formula & space group & method & result \\
\hline
NbCoPb & F-43m & HSE06 hybrid DFT & Voigt–Reuss–Hill shear modulus 71.48 GPa; Hill-averaged Young's modulus 187.4 GPa; C11 303.7 GPa; C12 96.17 GPa; C44 55.48 GPa; VRH Poisson's ratio 0.311 \\
CdMg3Zn2Te6 & Cm & SevenNet-l3i5+D3(BJ) (machine-learned potential) & Voigt–Reuss–Hill shear modulus 12.69 GPa; Hill-averaged Young's modulus 34.60 GPa; max. Γ phonon freq. (computed cell) 255.5 cm^-1; CdZn5Te6–CdMg5Te6 mixing energy (Cm endmembers as reference) 6.698 meV/atom; VRH Poisson's ratio 0.364; speed of sound (longitudinal, polycrystalline) 3.549 km s⁻¹ \\